When iron impurity atoms dissolved in RhSi (space group Pnma, orthorhombic) (Δμ_i ≤ 0 and vacancy E_f ≥ 0 as the only bounds on the rich limits, no limits from other compounds) is calculated with r2SCAN (remark: this method missed its lab check; this route is in doubt), the equilibrium activation energy Q for diffusion via Rh vacancies in the Rh-rich limit, measured from its lowest-energy site is 6.19 eV and the equilibrium activation energy Q for diffusion via Rh vacancies in the Si-rich limit, measured from its lowest-energy site is 3.96 eV.
When silicon impurity atoms dissolved in AlRh (space group Pm3̄m, cubic) (Δμ_i ≤ 0 and vacancy E_f ≥ 0 as the only bounds on the rich limits, no limits from other compounds) is calculated with PBEsol on r2SCAN geometries (remark: the same calculation in r2SCAN missed its lab check; this route is in doubt), the equilibrium activation energy Q for diffusion via Rh vacancies in the Rh-rich limit, measured from its lowest-energy site is 9.45 eV and the equilibrium activation energy Q for diffusion via Rh vacancies in the Al-rich limit, measured from its lowest-energy site is 3.65 eV.